Computed values

clean Ir(111) single-crystal surface, ordered monolayer of the alkyne C6H10 (R-C≡CH → RCC* + ½ H2, R = butyl)
functional: optB88-vdW on rev-vdW-DF2 geometries
remark: this kind of calculation missed its lab check
packing density with the lowest energy per molecule among 3.93, 4.49 and 5.24: 3.93 molecules/nm²

bare α-Al2O3(1-102), ordered monolayer of the carboxylic acid C7H6O2 (R-COOH → RCOO* + H*, R = phenyl, H* on a surface anion)
functional: r2SCAN+rVV10 on rev-vdW-DF2 geometries
remark: this kind of calculation missed its lab check
energetically most favourable coverage on a per-molecule basis, of 2.74 and 4.11: 4.11 molecules/nm²

clean Pt(111) single-crystal surface, ordered monolayer of the amine C8H19N (R-NH2 → RNH2*, R = octyl)
functional: rev-vdW-DF2
remark: this kind of calculation missed its lab check
packing density with the lowest energy per molecule among 3.75, 4.28 and 5: 3.75 molecules/nm²

bare (10-10) surface of AlN, ordered monolayer of the amine C12H27N (R-NH2 → RNH2*, R = dodecyl)
functional: BEEF-vdW on rev-vdW-DF2 geometries
remark: this kind of calculation missed its lab check; at one density or more, protons moved, so the layer isn't quite the equation's product
packing density with the lowest energy per molecule among 2.59, 3.24 and 4.32: 2.59 molecules/nm²

clean Ni(111) single-crystal surface, ordered monolayer of the phosphonic acid C11H26NO3P (R-PO(OH)2 → RPO3H* + ½ H2, R = 11-aminoundecyl)
functional: BEEF-vdW on rev-vdW-DF2 geometries
remark: this kind of calculation missed its lab check
packing density with the lowest energy per molecule among 3.21, 3.85 and 4.81: 4.81 molecules/nm²

uncoated rutile-phase TiO2(110), ordered monolayer of the phosphonic acid C7H9O3P (R-PO(OH)2 → RPO3H* + H*, R = benzyl, H* on a surface anion)
functional: rev-vdW-DF2
remark: this kind of calculation missed its lab check; sensitive to the slab's thickness; at one density or more, not every molecule is bonded to the surface; at one density or more, protons moved, so the layer isn't quite the equation's product
packing density with the lowest energy per molecule among 2.61, 3.49 and 5.23: 2.61 molecules/nm²

bare Al(111), ordered monolayer of the carboxylic acid C13H23F3O2 (R-COOH → RCOO* + ½ H2, R = 12,12,12-trifluorododecyl)
functional: BEEF-vdW on rev-vdW-DF2 geometries
remark: this kind of calculation missed its lab check
packing density with the lowest energy per molecule among 3.63, 4.15 and 4.84: 3.63 molecules/nm²

(001) face of bare monoclinic WO3, ordered monolayer of the phosphonic acid C6H2F5O3P (R-PO(OH)2 → RPO3H* + H*, R = pentafluorophenyl, H* on a surface anion)
functional: BEEF-vdW on rev-vdW-DF2 geometries
remark: this kind of calculation missed its lab check; at one density or more, protons moved, so the layer isn't quite the equation's product
energetically most favourable coverage on a per-molecule basis, of 1.84 and 3.69: 1.84 molecules/nm²

bare (10-10) surface of GaN, ordered monolayer of the amine C6H7N (R-NH2 → RNH2*, R = phenyl)
functional: BEEF-vdW on rev-vdW-DF2 geometries
remark: this kind of calculation missed its lab check; at one density or more, protons moved, so the layer isn't quite the equation's product
packing density with the lowest energy per molecule among 2.43, 3.04 and 4.06: 3.04 molecules/nm²

clean Ag(111) single-crystal surface, ordered monolayer of the alcohol C8H18O (R-OH → RO* + ½ H2, R = octyl)
functional: r2SCAN+rVV10 on rev-vdW-DF2 geometries
remark: this kind of calculation missed its lab check
packing density with the lowest energy per molecule among 3.97, 4.63 and 5.56: 4.63 molecules/nm²

uncoated rutile-phase GeO2(110), ordered monolayer of the phosphonic acid C12H27O3P (R-PO(OH)2 → RPO3H* + H*, R = dodecyl, H* on a surface anion)
functional: rev-vdW-DF2
remark: this kind of calculation missed its lab check; sensitive to the slab's thickness; at one density or more, not every molecule is bonded to the surface; at one density or more, a proton has passed between the heads, so the equation gives their average form
packing density with the lowest energy per molecule among 2.8, 3.74 and 4.2: 2.80 molecules/nm²